Formula; Case; Functional; Remark; Surface excess stress per side of the slab, parallel to the 6.61 Å cell axis (negative if compressive) [N/m]; Half the slab's total excess 2D stress perpendicular to the 6.61 Å lattice vector (tensile positive) [N/m]; Magnitude of the excess shear stress per face along the 6.61 Å cell edge [N/m]
a free-standing (011) film of 5 cation layers cut from polar orthorhombic (Pmn21) HfO2; indexed on a 3.4 × 5.1 × 3.8 Å cell, at -3% biaxial strain, bare, faces named by its polarization as cut; r2SCAN+rVV10; "not checked against measurements; the film left that phase as it relaxed, and what it became depends on the search"; 5.81; 3.91; 1.44